harmonic transition-state theory on r²SCAN+rVV10//rev-vdW-DF2 run on reaction of adsorbed cyclo[CCHCH2CH(O)CHCH] with adsorbed O to adsorbed cyclo[CCHCHCH(O)CHCH] and OH on Ru(10-15) (remark: the same calculation in rev-vdW-DF2 missed its lab check on barriers) finished: log10(k_f/s⁻¹) at 200 °C, per site at unit coverages = -5.5, log10(k_f/s⁻¹) at 300 °C, per site at unit coverages = -2.2, log10(k_f/s⁻¹) at 400 °C, per site at unit coverages = 0.1, log10 k_b (s⁻¹ per site, unit coverages) at 300 °C = -3.9